[r2SCAN+rVV10] Cu3Sn2O5 [Cmc21, orthorhombic]: magnetization M = 0.00 μ_B/atom
[r2SCAN+rVV10] Bi2CrS4 [P63/mmc] (remark: the magnetic order is undecided): magnetization M = 0.00 μ_B/atom
[r2SCAN meta-GGA] InSi [P-1, triclinic]: magnetization M = 0.00 μ_B/atom
[r2SCAN meta-GGA] ScHfTi2CoPd11 [Amm2] (remark: the magnetic order is undecided): magnetization M = 0.09 μ_B/atom
[r2SCAN meta-GGA] Pb2PoS [R-3m, rhombohedral]: magnetization M = 0.00 μ_B/atom
[r2SCAN meta-GGA] Li2AgF6 [C2/m, monoclinic]: magnetization M = 0.00 μ_B/atom
[r2SCAN meta-GGA] Mo4RhB4 [Amm2, orthorhombic]: magnetization M = 0.00 μ_B/atom
[r2SCAN+rVV10] Cd2BeTe3 [Pna21, orthorhombic]: magnetization M = 0.00 μ_B/atom
[r2SCAN+U] Fe4Mo3O14 [I-42m, tetragonal]: magnetization M = 0.00 μ_B/atom
[r2SCAN meta-GGA] EuNi3N3 [R-3, rhombohedral] (remark: the magnetic order is undecided): magnetization M = 0.52 μ_B/atom
[r2SCAN meta-GGA] K4Ag3NiTe4 [P-42m, tetragonal] (remark: the magnetic order is undecided): magnetization M = 0.00 μ_B/atom
[r2SCAN+rVV10] Ca2PbSnTeSe3 [Cm]: magnetization M = 0.00 μ_B/atom
[r2SCAN meta-GGA] Ca2YFe4Cu2Ge6 [I4/mmm] (remark: the magnetic order is undecided): magnetization M = 0.70 μ_B/atom
[r2SCAN meta-GGA] MnFe11B6 [Fmm2, orthorhombic]: magnetization M = 1.58 μ_B/atom
[r2SCAN meta-GGA] SrCaScRuO6 [P21, monoclinic]: magnetization M = 0.00 μ_B/atom
[r2SCAN meta-GGA] RaBaGe [F-43m]: magnetization M = 0.00 μ_B/atom
[r2SCAN meta-GGA] CaZrSe3 [P2/m, monoclinic]: magnetization M = 0.00 μ_B/atom
[r2SCAN+U] NiSi2O5 [Pbam, orthorhombic]: magnetization M = 0.00 μ_B/atom
[r2SCAN meta-GGA] Cu2PtSi [P1, triclinic]: magnetization M = 0.00 μ_B/atom
[r2SCAN meta-GGA] ZrNiCu2 [Pnma, orthorhombic]: magnetization M = 0.00 μ_B/atom
[r2SCAN meta-GGA] Hf2V5Ni3 [P4/mmm, tetragonal]: magnetization M = 0.00 μ_B/atom
[r2SCAN+U] LaMnHfO5 [P21/c, monoclinic]: magnetization M = 0.00 μ_B/atom
[r2SCAN+U] Ag3NiNbO5 [P-1] (remark: the magnetic order is undecided): magnetization M = 0.10 μ_B/atom
[r2SCAN+rVV10] Mg2Sc2Te5 [R3m]: magnetization M = 0.00 μ_B/atom